indium gallium oxide (amorphous, 1 In per 1 Ga), Ga atom (with a share of the trapped electrons; neighbours O at 1.88, 1.95 and 1.99 Å; nearest metal Ga at 2.55 Å; 1.69 Å from the defect) at an O vacancy (charge 0; the missing O was bonded to 1 In and 2 Ga; nearest metals Ga at 1.5 Å, Ga at 1.7 Å, In at 2.3 Å, In at 3.5 Å and In at 3.6 Å)
functional: r2SCAN
remark: such values missed their lab check; a learned potential made the glass
⁷¹Ga NMR quadrupolar coupling parameter C_Q: -19.1 MHz
EFG tensor asymmetry: 0.24

the reaction Rh(MeCp)(chd)* → Rh(cyclo[C(CH2)CHCHCHCH])(chd)* + H* on Rh(111) precovered with 5.7 NH per nm², 1.57 nm² cell, chd: 1,3-cyclohexadiene
functional: harmonic transition-state theory on r2SCAN+rVV10//rev-vdW-DF2
remark: the same calculation in rev-vdW-DF2 missed its lab check on clean surfaces' barriers; the barrier may be far too high, as the path may not begin at the reactant's lowest pose; the slab's lower magnetic state isn't used; may be too fast, as any rise to the separated fragments isn't counted
log10 of the forward rate coefficient in s⁻¹ at 200 °C: 5.3
log10 of the forward rate coefficient in s⁻¹ at 300 °C: 6.6
log10 of the forward rate coefficient in s⁻¹ at 400 °C: 7.5

a single Na adatom on bare MgO(100)
functional: rev-vdW-DF2
remark: the same calculation in r2SCAN+rVV10 missed its lab check on metal adatoms
atomic adsorption energy with respect to the isolated atom (negative means binding): -0.358 eV

InAl3As4 (space group P-43m, cubic), Mg interstitial (Mg_i), alloy with an ordered atomic arrangement
functional: r2SCAN
magnesium Bader net charge at a total defect charge of +2: 1.64 e

intermediate IM2 in the Ga-N bond-breaking reaction of HF2⁻(aq) with the GaN model cluster GaCl2(H2O)-NHGa(OH)2(H2O), 3 further explicit waters, etchant at 1 mol/L, a path on which the metal first binds the new group; at this point: with the bond whole and a new group other than water on the metal
functional: ωB97M-V/SMD//B3LYP-D4
Wiberg bond index of the Ga–N bond to the leaving group: 0.49
intrinsic atomic orbital (IAO) charge on the Ga center: 1.07 e
IAO charge q(N) of the leaving atom: -0.94 e

elementary step SiCl4* → SiCl3* + Cl* on the Si termination of NbSi2(10-12) at 6.5 nm⁻² Br precoverage, surface cell area 1.53 nm²
functional: RPBE//rev-vdW-DF2
remark: the surface itself rearranges; the layer rearranges into a higher form than its reference, and a lower one may exist; DFT didn't follow the whole path
saddle-point energy with respect to the gaseous reactant: 3.97 eV
transition-state destabilization relative to the clean surface, both energies referenced to the gas (positive = less stable): 2.99 eV

bare Cu(111), surface Cu atom (bonded to 9 Cu, and to C of the adsorbate; 0.2 Å above the adsorbate-free surface's top heavy atom; one of 4 alike) beside intact adsorbed Co2(CO)8, coverage 1.14 per nm²
functional: r2SCAN on r2SCAN+rVV10 geometries
remark: at best metastable, as a reacted form is lower
atoms-in-molecules (AIM) charge on Cu in the ground state: 0.10 e
net Bader charge of the core-ionized copper atom, core-hole charge included: 0.57 e
CLS_max − CLS_min for Cu 2p3/2 over like atoms (initial state): 0.09 eV

the reaction Ni(CH2CHCH2)(Cp)* → Ni(CH2CHCH)(Cp)* + H* on Ni-terminated δ-Ni2Si(100) (axes b < a < c) precovered with 13.4 Si per nm², 1.05 nm² cell
functional: optB88-vdW//rev-vdW-DF2
remark: the same calculation in rev-vdW-DF2 missed its lab check on clean surfaces' barriers; the surface itself rearranges; it binds differently on the clean surface
transition-state destabilization relative to the clean surface, both energies referenced to the gas (positive = less stable): 1.94 eV

amorphous In-Ga-Zn oxide (In:Ga:Zn = 2:1:3), In atom (bonded to 6 O at 2.09 to 2.39 Å), defect-free, quenched sample 5
functional: HSE06 on r2SCAN geometries
remark: such values missed their lab check, which had only other elements; a learned potential made the glass
¹¹⁵In quadrupolar coupling constant C_Q: -193 MHz

Ru substituting for one Ti atom 4.2 Å beneath the Si-terminated (021) surface of C49-TiSi2, lattice constants in the order a < c < b
functional: r2SCAN+rVV10 on rescaled rev-vdW-DF2 geometries
remark: the same calculation in rev-vdW-DF2 missed its lab check on pure metals; the real surface would probably be partly covered by its own adatoms
ΔE_sub (Ru from Ru(s), Ti to Ti(s)): 1.81 eV
energy of segregation from the corresponding site 4.5 Å deep to this site (negative if favorable): -0.06 eV

amorphous In-Ga-Zn oxide (In:Ga:Zn = 3:1:1), H atom (neighbours Zn at 1.67 Å (which has 3 O), Zn at 2.00 Å (4 O); nearest O at 2.68 and 2.69 Å) at an O vacancy holding one H (charge 0; as H on metal; the missing O was bonded to 1 In and 3 Zn; nearest metals Zn at 2.0 Å, Zn at 2.0 Å, In at 2.2 Å, Zn at 2.8 Å and In at 3.0 Å)
functional: LAK on r2SCAN geometries
remark: a learned potential made the glass; it may ionize in a larger cell; this form is never the stable one in HSE06
local s spin magnetization inside the PAW sphere: 0.022 electrons

diffusion of the pair of substitutional P and a vacancy on Si sites along the (112)[1-10] symmetric tilt grain boundary in C11b WSi2
functional: PBEsol
remark: not checked against measurements
defect segregation energy with respect to bulk WSi2 (negative = bound): -2.04 eV

the aqueous cleavage of the Si-O bond of Si(OH)3-OAs(OH)2 (a cluster model of arsenic-doped oxide) by HF with HCl, 3 further explicit waters, etchant at 1 mol/L, its parts already together, associative path
functional: ωB97M-V/SMD//B3LYP-D4
remark: this method missed its lab check
electronic energy of INT3 (adduct) relative to the separated reactants: -65.6 kJ/mol
electronic energy ΔE of transition state 4 (Si–O bond rupture) referenced to the free reactants: -51.9 kJ/mol
electronic energy ΔE of the product complex referenced to the free reactants: -86.4 kJ/mol

reaction Ru(PhEt)(chd)(g) + O3(g) → Ru(s) + PhEt(g) + C6H6(g) + O2(g) + H2O(g), PhEt: ethylbenzene, chd: 1,3-cyclohexadiene
functional: rev-vdW-DF2
remark: this method missed its lab check, putting depositions too far uphill
E_elec(products) − E_elec(reactants): -4.72 eV
Gibbs free energy change at 200 °C for gaseous reactants and products each at 1 bar: -6.32 eV
Gibbs free energy change at 300 °C for gaseous reactants and products each at 1 bar: -6.64 eV
Gibbs free energy change at 400 °C for gaseous reactants and products each at 1 bar: -6.96 eV

Ge(100)-(2×1) surface with every surface dimer terminated by one H per atom, etch step (*Ge)GeBr3 + Br(g) → *Ge• + GeBr4(g) (Br• breaking the last Ge-Ge back bond; once the site has reacted with 2 HBr), 1.28 nm² surface cell
functional: HSE06-D3(BJ)//r2SCAN+rVV10
remark: not checked against measurements; a structure isn't fully relaxed; without the halogen atom's spin-orbit coupling
ΔE_rxn (separated reactants → separated products): -0.58 eV

monoclinic HfO2 (space group P21/c), Sc on Hf's site next to interstitial H, charge +1, spin 1/2, about C1 symmetry, nucleus: Hf with 7 O at 2.02 to 2.26 Å, 2.15 Å from the atom with the most spin
functional: HSE06
Voronoi atomic spin population ρ: -0.013 electrons
integrated s spin density inside the atomic PAW sphere: -0.001 electrons
p contribution to the site's PAW-sphere spin magnetisation: -0.001 electrons
d-orbital spin population in the atom's PAW sphere: -0.013 electrons

magnesium and vanadium co-doped AlN, rocksalt phase, at 8.33% and 4.17% of the cation sites, respectively, unstressed, disorder represented by a single Al42Mg4V2N48 quasirandom cell
functional: r2SCAN+rVV10
effective coordination number of Al: 5.9
mean bond length at Al sites: 2.022 Å
effective coordination number of V: 5.4
mean bond length at V sites: 1.961 Å
effective coordination number of Mg: 6.0
mean bond length at Mg sites: 2.106 Å

Cl_i defect in amorphous Ga-Zn oxide, cation ratio Ga:Zn = 2:1, average over sites
functional: HSE06
remark: a learned potential made the glass; not checked against measurements; a lower hop is often missed; one hop doesn't show how mobile it is
lowest single-hop migration barrier of Cl, charge -1: 1.30 eV

m-ZrO2(-111), clean surface, ligand transfer O* + BBr3 → O-BBr2* + Br*, which hands Br to a top Zr atom (originally bonded to 6 O), 1.33 nm² surface cell
functional: r2SCAN+rVV10
remark: not checked against measurements; a higher saddle may lie on the way; the ligand ends on another atom; the saddle covers only a later part of the step
activation energy from the adsorbed state: 0.03 eV
ETS relative to the separated reactants: -3.10 eV

InGaZnO4 (space group P2/m, monoclinic), Sn incorporated on the In sublattice neighboring N incorporated on the O sublattice (Sn_In–N_O), ordered-cation model, In site coordinated by 6 O at 2.19 Å on average and O site by 3 In and 1 Zn at 2.12 Å on average, total magnetization 2 μB (q = +2) and 1 μB (q = +1), q = +1 in a metastable geometry
functional: HISS
remark: one charge is never the lowest (negative U); the pair isn't bound at some charges; such values missed their lab check
0 K emission peak width (FWHM) for capture of a CBM electron by the +2 charge state: 0.49 eV

second activated complex formed as water breaks the Si–N bond of Si(CH3)(OH)2-NHSiH3 (a cluster mimicking SiCN) with the help of NH3 in an aqueous medium, 3 further explicit waters, etchant at 1 mol/L, associative path; at this point: H transfer
functional: ωB97M-V/SMD//B3LYP-D4
Wiberg bond index of the Si–N bond to the leaving group: 0.49
intrinsic atomic orbital (IAO) charge on the Si center: 1.73 e
IAO charge q(N) of the leaving atom: -1.07 e

gaseous TaF5(PH3), name: pentafluoro(phosphine)tantalum
functional: binary-encounter-Bethe (BEB) theory on G0W0 levels//ωB97X-D3(BJ)
remark: not checked against measurements
total electron ionization (EI) cross-section maximum: 13.8 Å²
electron energy at which the ionization cross section peaks: 102 eV

HCl-modified (3.6 nm⁻²) reconstructed a-Al2O3 surface with OH, recoil ejection of Cl from the surface, kick along the outward normal to the Cl atom, which has no covalent bonds to the surface and is outermost, 1.11 nm² cell at 0 K, one trajectory after a recoil of 6.957 eV
functional: r2SCAN molecular dynamics
remark: a learned potential made the glass
outward normal displacement of Cl at t = 68.68 fs: 3.52 Å
outward normal displacement of Cl at t = 82.18 fs: 4.05 Å
outward normal displacement of Cl at t = 95.68 fs: 4.55 Å

intermediate in the aqueous cleavage of the B-O bond of B(OH)2-OSi(OH)3 (a cluster model of borosilicate glass) by water, 1 further explicit water, in pure water, associative path; at this point: adduct
functional: B3LYP-D4/C-PCM
internuclear distance of the scissile B–O bond to the leaving group: 1.446 Å